orthorhombic BiInSn2Te5 (bismuth indium tin telluride) (space group Cmc2_1)
functional: r2SCAN+rVV10 shifted to the HSE06 gap
computed onset above band gap: 0.24 eV
onset of direct absorption at 10 per μm: 1.71 eV
direct absorption at 589 nm: 61 per μm
efficiency of an ideal solar cell 0.5 μm thick by direct absorption: 25.8 %

tetragonal Ra2 Se2 Te1 (space group I4/mmm)
functional: r2SCAN+rVV10 shifted to the HSE06 gap
computed onset above band gap: 0.53 eV
onset of direct absorption at 10 per μm: 2.76 eV
direct absorption at 589 nm: 0.00 per μm
efficiency of an ideal solar cell 0.5 μm thick by direct absorption: 8.4 %

orthorhombic CaCu2S2 (calcium copper sulfide) (space group Pnma)
functional: r2SCAN shifted to the HSE06 gap
computed onset above band gap: 0.07 eV
onset of direct absorption at 10 per μm: 2.74 eV
direct absorption at 589 nm: 1.6 per μm
efficiency of an ideal solar cell 0.5 μm thick by direct absorption: 21.1 %

triclinic Na2CuPuCl8 (sodium copper plutonium chloride) (space group P-1)
functional: r2SCAN+rVV10 shifted to the HSE06 gap
computed onset above band gap: 0.22 eV
onset of direct absorption at 10 per μm: 3.62 eV
direct absorption at 589 nm: 0.00 per μm
efficiency of an ideal solar cell 0.5 μm thick by direct absorption: 11.1 %

orthorhombic SrTb2Se4 (strontium terbium selenide) (space group Pnma)
functional: r2SCAN+rVV10 shifted to the HSE06 gap
remark: 4f levels left out
computed onset above band gap: 0.71 eV
onset of direct absorption at 10 per μm: 3.46 eV
direct absorption at 589 nm: 0.00 per μm
efficiency of an ideal solar cell 0.5 μm thick by direct absorption: 6.8 %

BaRuZnH6 (space group P312)
functional: r2SCAN shifted to the HSE06 gap
computed onset above band gap: 0.49 eV
onset of direct absorption at 10 per μm: 3.56 eV
direct absorption at 589 nm: 0.00 per μm
efficiency of an ideal solar cell 0.5 μm thick by direct absorption: 9.9 %

orthorhombic Ag1 Ge1 In1 S3 (space group Cmcm)
functional: r2SCAN shifted to the HSE06 gap
computed onset above band gap: 0.14 eV
onset of direct absorption at 10 per μm: 2.62 eV
direct absorption at 589 nm: 2.5 per μm
efficiency of an ideal solar cell 0.5 μm thick by direct absorption: 22.8 %

tetragonal Ba2HfTiN4 (barium hafnium titanium nitride) (space group P4mm)
functional: r2SCAN shifted to the HSE06 gap
computed onset above band gap: 0.02 eV
onset of direct absorption at 10 per μm: 2.91 eV
direct absorption at 589 nm: 4.8 per μm
efficiency of an ideal solar cell 0.5 μm thick by direct absorption: 22.6 %